Computed values

[optB88-vdW] tetragonal Pb2ZrTaO6 in P4/mmm, at p = 8 GPa: electronic density of states near the Fermi level (within about 0.2 eV) = 0.425 states/eV per atom
[r²SCAN] δ′-NbN in P63/mmc, +2.4% uniaxial strain along [0001]: electronic density of states near the Fermi level (within about 0.2 eV) = 0.169 states/eV per atom, average Fermi velocity = 4.079 10⁵ m/s, strain energy per atom = 10.54 meV atom⁻¹, uniaxial normal stress (compression negative) = 14.00 GPa
[WC] tetragonal CaCuSnO4 in I4mm (remark: doubtful): electronic density of states near the Fermi level (within about 0.2 eV) = 0.105 states/eV per atom
[PBEsol] monoclinic Ag3Cu3Sn2 in Pm: electronic density of states near the Fermi level (within about 0.2 eV) = 0.253 states/eV per atom